Calculated properties

We ran GGA-PBEsol on a neutral hafnium monovacancy in Ti₃HfSi₄ (space group Pmc2₁, orthorhombic) (32-atom cell, from the pure elements) and found that its E_form is 3.53 eV.
When a neutral rhodium-on-calcium antisite in Pd₃RhCa₄ (space group P4/mmm, tetragonal) (32-atom cell, from the pure elements) is calculated with SevenNet-l3i5 (machine-learned potential), the E_form is 1.88 eV.
When a neutral carbon monovacancy (site 3 of 3) in Zr₂Hf₆C₃N₅ (space group Cm, monoclinic) (48-atom cell, from the pure elements) is calculated with r²SCAN, the E_form is 2.01 eV.
We ran PET-OMat-S (machine-learned potential) on a neutral nitrogen monovacancy in Be₂MgN₂ (space group P3̄m1, trigonal) (45-atom cell, from the pure elements) and found that its E_form is 4.80 eV.
We ran LDA on a neutral Se vacancy (site 2 of 6) in a sheet of SnPt3S2Se6 (36-atom cell, from the pure elements) (remark: doubtful: it includes the strain energy of another functional's geometry) and found that its E_form is 2.11 eV.
When a neutral arsenic-on-phosphorus antisite (site 2 of 2) in Ga₄PAs₃ (space group Pm, monoclinic) (32-atom cell, from the pure elements) is calculated with r²SCAN (remark: doubtful: it includes the strain energy of another functional's geometry), the E_form is 0.11 eV.
We ran r2SCAN+SOC on a neutral mercury self-interstitial in Zn₂HgMg₂Te₅ (space group Imm2, orthorhombic) (30-atom cell, from the pure elements) (remark: doubtful: it includes the strain energy of another functional's geometry) and found that its E_form is 1.40 eV.
We ran MACE-MPA-0 (machine-learned potential) on a neutral yttrium monovacancy (4-fold site) in ZnY₃ (space group P4/mmm, tetragonal) (32-atom cell, Y-rich) and found that its E_form is 1.82 eV.
When a neutral B interstitial in Ta2Pd (space group P4/nmm) (24-atom cell, Ta-rich) is calculated with PET-OMAD-S (machine-learned potential), the E_form is 0.36 eV.
We ran GGA-PBEsol on a neutral niobium monovacancy (next to 7 Al, 5 Co and 4 Nb) in AlCoNb (space group Amm2, orthorhombic) (36-atom cell, from the pure elements) and found that its E_form is 3.50 eV.
We ran r²SCAN on a neutral fluorine monovacancy in GaCaLiF₆ (space group P312, trigonal) (27-atom cell, from the pure elements) and found that its E_form is 6.12 eV.
When a neutral oxygen monovacancy (site 2 of 7) in Zn₅CdMgO₇ (space group R3m, rhombohedral) (42-atom cell, from the pure elements) is calculated with BEEF-vdW (remark: doubtful: it includes the strain energy of another functional's geometry), the E_form is 3.57 eV.
We ran MACE-MPA-0 (machine-learned potential) on a neutral cobalt-on-platinum antisite (next to 4 Co, 4 Fe, 2 Ni and 2 Pt) in Ni₅Pt₂Co₂Fe₃ (space group Pmm2, orthorhombic) (48-atom cell, from the pure elements) and found that its E_form is 0.44 eV.
We ran r2SCAN+rVV10 on a neutral chlorine monovacancy in InCaO₂Cl (space group C2/m, monoclinic) (30-atom cell, from the pure elements) and found that its E_form is 4.78 eV.
When a neutral Ga-on-P antisite (site 1 of 3) in In5GaP3As3 (space group Cm) (36-atom cell, from the pure elements) is calculated with HSE (remark: doubtful: it includes the strain energy of another functional's geometry), the E_form is 2.71 eV.
We ran r²SCAN on a neutral Pt vacancy (site 1 of 5) in NbPt12Al3 (space group P4/mmm) (32-atom cell, from the pure elements) and found that its E_form is 1.80 eV.
When a neutral oxygen monovacancy in YSr₂AsO₆ (space group R3̄, rhombohedral) (30-atom cell, from the pure elements) is calculated with GGA-PBEsol, the E_form is 4.34 eV.
We ran MACE-MPA-0+D3(BJ) (machine-learned potential) on a neutral oxygen monovacancy (site 3 of 5) in ScBaNaSi₂O₇ (space group P2₁/m, monoclinic) (24-atom cell, from the pure elements) and found that its E_form is 6.38 eV.
When a neutral Ag vacancy in Ag4SnBi (space group F-43m) (24-atom cell, from the pure elements) is calculated with r2SCAN+SOC (remark: doubtful: it includes the strain energy of another functional's geometry), the E_form is 0.41 eV.
When a neutral tellurium-on-zinc antisite (site 7 of 7) in Zn₇S₂Te₅ (space group R3m, rhombohedral) (42-atom cell, from the pure elements) is calculated with HSE, the E_form is 2.39 eV.
We ran GGA-PBEsol on a neutral carbon-on-molybdenum antisite (site 1 of 2) in MoTiSiC₃ (space group P3m1, trigonal) (48-atom cell, from the pure elements) and found that its E_form is 1.17 eV.
When a neutral sodium-on-strontium antisite in RuSr₂NaO₆ (space group P2₁/c, monoclinic) (40-atom cell, from the pure elements) is calculated with HSE (remark: doubtful: it includes the strain energy of another functional's geometry), the E_form is 4.88 eV.
We ran BEEF-vdW on a neutral gold monovacancy in SnIn₆Au₂ (space group P3̄m1, trigonal) (36-atom cell, from the pure elements) (remark: doubtful: it includes the strain energy of another functional's geometry) and found that its E_form is 0.59 eV.
When a neutral aluminum monovacancy (site 3 of 3) in Al₄Zn₃La₂Mg (space group P4̄m2, tetragonal) (30-atom cell, from the pure elements) is calculated with PET-MAD-S 1.6 (machine-learned potential), the E_form is 0.68 eV.